Simulation summary

We ran r²SCAN on interstitial Pd diffusion in A-type La2O3 (path: the lowest for long-range travel within one plane, charge +2) (remark: a rival form or path lies close; not checked against measurements) and found that its volume of migration, defined as +∂E_m/∂p is 7.4 Å3, its slope of migration energy vs. tensile biaxial strain in the (001) plane is 62 meV/%, its minimum strain derivative of the migration barrier over orientations, uniaxial stress along [100] (tensile strain positive) is -21 meV/% and its max. dE_m/dε over orientations (uniaxial stress ∥ [100], tensile ε > 0) is 44 meV/%.
When interstitial N diffusion in theta-Al2O3 (space group C2/m) (path: the lowest for long-range travel along one line, charge -3) is calculated with HSE (remark: a rival form or path lies close; not checked against measurements), the volume of migration, defined as +∂E_m/∂p is -4.5 Å3, the slope of migration energy vs. tensile biaxial strain in the (001) plane is 118 meV/% and the strain coefficient of the migration energy under uniaxial tension along [100] is 147 meV/%.